First-principles data

HSE06 on r2SCAN geometries run on amorphous In-Ga-Zn oxide (In:Ga:Zn = 2:2:1), In atom (bonded to 5 O at 2.06 to 2.23 Å), defect-free, quenched sample 4 (remark: such values missed their lab check, which had only other elements; a learned potential made the glass; the sign means little, as η is near 1) finished: C_Q (e²qQ/h) of ¹¹⁵In = -162 MHz
B2GP-PLYP-D3(BJ)//ωB97X-D3(BJ) run on the gas-phase dissociative ionization e⁻ + BF3(py) → BF2(py)⁺ + F + 2 e⁻, py: pyridine (remark: not checked against measurements) finished: thermochemical threshold Eth(0 K) = 11.68 eV
PBE0-D3(BJ)//ωB97X-D3(BJ) run on gaseous NBr2⁻, triplet, in loosely held pieces, anion of: nitrogen dibromide finished: singlet–triplet electronic energy gap (ES − ET) = 0.39 eV
r²SCAN run on amorphous In-Ga-Zn oxide (In:Ga:Zn = 5:1:3), In atom (bonded to 6 O; 3.87 Å from the defect) at an O vacancy holding one H (charge +1; as H on metal; the missing O was bonded to 2 In and 1 Zn; nearest metals In at 2.1 Å, In at 2.1 Å, Zn at 2.2 Å, In at 3.2 Å and Zn at 3.2 Å) (remark: not checked against measurements; a learned potential made the glass; without the cell's charged background, about 0.2 eV higher per unit of positive charge; with the core hole its sign may differ) finished: In 1s XPS binding energy shift (initial-state approximation) referenced to the mean of all In sites in the defect-free film = -0.22 eV, initial-state chemical shift of the In 1s XPS binding energy from the same atom's defect-free value = -0.05 eV